When LiHg2GaTe4 (I-42m) is calculated with PBEsol, the lattice constant a is 6.433 Å, the lattice constant c is 12.34 Å, the density is 6.425 g/cm³, the mean distance to the nearest neighbour is 2.690 Å and the mean distance from Hg to its 4 nearest neighbours is 2.814 Å.

We ran r2SCAN on a neutral Zn-on-Pd antisite defect (Zn(Pd)) in Zr₂PdZn₂ (P4/mbm, tetragonal) (30-atom cell, from the pure elements) and found that its formation energy is 0.68 eV.

We ran HSE06 on the TiCu₂(101̄0) surface (P6/mmm, hexagonal) (7.3 Å film) and found that its calculated band gap is 0.00 eV.

When a Sn atom occupying a Ga lattice site (Sn(Ga)) in GeGa₂O₄ (Ama2, orthorhombic) (1 in 12) is calculated with vdW-DF-cx (remark: doubtful: it includes the strain energy of another functional's geometry), the substitution energy is 2.20 eV.

We ran HSE06 on the Hf₄AuSnN₂(112̄0) surface (P6̄m2, hexagonal) (6.5 Å film) and found that its density of states within about 0.2 eV of the Fermi level is 0.446 states/eV per atom.

When a neutral Al vacancy (site 2 of 5) in Mo2CoAl9 (P1) (36-atom cell) is calculated with SCAN+rVV10, the density of states within about 0.4 eV of the Fermi level is 0.485 states/eV per atom.

We ran HSE06 on the (110) surface of LaYNi2Ge4 (Amm2) (5.9 Å film) (remark: doubtful: it includes the strain energy of another functional's geometry) and found that its surface energy is 1.20 J/m2.

We ran r2SCAN on a Ge atom occupying a vanadium lattice site (Ge(V)) in pyrochlore Y₂V₂O₇ (1 in 8) and found that its lattice constant a is 9.987 Å, its mean distance from the doped site to its 6 nearest neighbours is 1.906 Å and its change in volume per atom is -0.271 %.

We ran HSE06 on CaLaCuTe₃ (Cmcm, orthorhombic) and found that its calculated widest gap near the Fermi level is 1.292 eV and its calculated gap between filled and empty levels is 1.292 eV.

When ordered Hf₀.₇₅Zr₀.₂₅Se₂ (R3̄m, rhombohedral) is calculated with rev-vdW-DF2, the shear modulus (Hill average) is 16.41 GPa, the Young's modulus (Hill average) is 42.21 GPa, the elastic constant C11 is 113.4 GPa, the elastic constant C12 is 23.62 GPa, the elastic constant C13 is 9.15 GPa and the elastic constant C33 is 35.15 GPa.

We ran MGGAC on BaAg₂Bi₂ (P1̄, triclinic) and found that its density of states within about 0.4 eV of the Fermi level is 0.318 states/eV per atom.

When the TiNb₂Ru₃(101̄0) surface (P3̄m1, trigonal) (11.4 Å film) is calculated with HSE06, the density of states within about 0.2 eV of the Fermi level is 0.543 states/eV per atom.

When Re substituting for Sn in calcium orthostannate (Ca$_{2}$SnO$_{4}$) (Pbam) (on 1 of 4 sublattice sites) is calculated with r2SCAN, the substitution energy is 1.40 eV.

We ran r2SCAN on the ordered GeS₀.₅Te₀.₅(100) surface (P2₁/m, monoclinic) (17.3 Å film) (remark: doubtful: the cells may differ in a second way, such as a distortion that only some of them made, so their differences needn't come from the stated change) and found that its surface energy is 0.02 J/m2.

When Nb₅Si₂P (Fmmm, orthorhombic) is calculated with rev-vdW-DF2, the density of states within about 0.4 eV of the Fermi level is 0.520 states/eV per atom.

When the (100) surface of Ta5Co (Cmmm) (9.1 Å film) is calculated with N12, the work function is 4.31 eV.